S at the [001] Σ13 (510) symmetric tilt grain boundary in bcc Mo, areal solute density 1/0.76 nm⁻²
functional: RPBE
remark: the same calculation in r2SCAN missed its lab check
segregation energy from a substitutional site in bulk Mo (negative if bound) (most stable site): -2.63 eV